crystal, symmetry, functional, calculated E_gap [eV]
Bi8S9, R-3m, HSE06+D3(BJ), 0.00